Computed values

Al2GaBP4 in Amm2, orthorhombic; HSE; average volume per atom: 18.1 Å³/atom
ThLiNSe in R-3m, rhombohedral, +6.75% shear strain between [11-20] and [1-100]; MACE-MPA-0+D3(BJ) (machine-learned potential) (remark: without LO-TO splitting); maximum zone-center phonon frequency (no LO-TO splitting): 552 cm^-1
BeCd4Te5 in I-4; r²SCAN; average electron effective mass: 0.12 m_0
Ni6CuNb in Cmmm, orthorhombic; GGA-PBEsol; average volume per atom: 11.3 Å³/atom
Ge2In2S5 in P-3m1, trigonal; r2SCAN+rVV10 (remark: without LO-TO splitting); maximum zone-center phonon frequency (no LO-TO splitting): 327 cm^-1
SnGa2In in P4/mmm, tetragonal; GGA-PBEsol; average volume per atom: 22.1 Å³/atom
Ag2SrS2 in I4/mmm, tetragonal; r²SCAN; average volume per atom: 21.5 Å³/atom
GaSc2N3 in I4/mmm, tetragonal, +2% biaxial strain in the (001) plane; GGA-PBEsol (remark: without LO-TO splitting); maximum zone-center phonon frequency (no LO-TO splitting): 673 cm^-1